Sr2CuZnN (P4/mmm)
functional: PBEsol
bulk modulus: 58 GPa